## PNO5 (space group Cc)
r2SCAN+rVV10 results
calculated least direct gap: 4.53 eV

## MoNSeO7 (space group P21/c)
r2SCAN+rVV10 results
density: 3.55 g/cm³
energy above competing phases: 18 meV/atom
cohesive energy: 4.46 eV/atom

## MgTcB4 (space group Cmmm)
r²SCAN results
shear modulus: 145 GPa
Young's modulus: 355 GPa

## In4AlN5 (space group I-4m2)
r²SCAN results
volume: 15 Å³/atom

## CdBeSe2 (space group I-42d), light: 450, lifetime: 1, gap: HSE06, bands: semilocal
a photovoltaic cell's simulation (drift-diffusion, with HSE06's gap and AMSET on r2SCAN's bands) results
cell efficiency under the laser at 450 nm: 41.6 %
open-circuit voltage under the laser at 450 nm: 2.21 V
short-circuit current per watt under the laser at 450 nm: 251 mA/W
fill factor under the laser at 450 nm: 75 %

## Sn3GeTe4 (space group I4/mmm)
r2SCAN+rVV10 results
energy of formation: 0.0 eV/atom

## FeNi2 (space group Cmmm)
r²SCAN results
magnetisation μ0M in r2SCAN: 1.58 T
self-consistent anisotropy field in r2SCAN: 0.3 T
self-consistent bound on the energy product in r2SCAN: 296 kJ/m³
self-consistent magnetic hardness κ in r2SCAN: 0.30

## YCuCdAs2 (space group P3m1)
r2SCAN+U results
shear modulus: 30 GPa
Young's modulus: 76 GPa

## RuGe (space group Pm-3m)
r²SCAN results
density: 10.58 g/cm³
cohesive energy: 5.30 eV/atom
states at Fermi level: 0.182 per eV per atom

## La2NbAg (space group Fm-3m), no spin
r²SCAN results
density: 7.60 g/cm³
cohesive energy: 3.95 eV/atom
states at Fermi level: 1.26 per eV per atom

## Sr3N2 (space group R-3c)
r²SCAN results
net moment: 0.0 μB/atom

## K3NaBi2 (space group P-3m1)
optB86b-vdW results
density: 3.60 g/cm³
energy above competing phases: 267 meV/atom
states at Fermi level: 0.46 per eV per atom

## La2SiO4 (space group R-3m)
r²SCAN results
energy of formation: -3.1 eV/atom

## BiSc2F3 (space group Cmcm)
r2SCAN+rVV10 results
volume: 17 Å³/atom

## CeBN (space group Cmcm)
r²SCAN results
density: 7.20 g/cm³
energy above competing phases: -7 meV/atom
cohesive energy: 6.33 eV/atom
states at Fermi level: 0.64 per eV per atom

## TcPd5 (space group C2/m), double counting: fixed, bands: pbesol, kelvin: 600
PBEsol+DMFT at 600 K with a fixed double counting, paramagnetic results
paramagnet's gap by DMFT: 0.0 eV
mass enhancement by DMFT: 1.48
electronic heat capacity coefficient γ by DMFT, per formula unit: 23.5 mJ/(mol K²)
paramagnet's largest lasting local moment along one axis by DMFT: 1.06 μB
largest instantaneous local moment along one axis by DMFT: 2.14 μB